Simulation summary

Q: What does r2SCAN give for MgIn12Bi3 [P4/mmm]?
A: The In 5s orbital occupancy per atom is 1.4, the normalized first moment of the occupied In 5s projected density of states about EF is -4.47 eV, the In 5p orbital occupancy per atom is 1.7, the normalized first moment of the occupied In 5p projected density of states about EF is -3.54 eV, the Bi 6s orbital occupancy per atom is 1.8 and the normalized first moment of the occupied Bi 6s projected density of states about EF is -10.60 eV.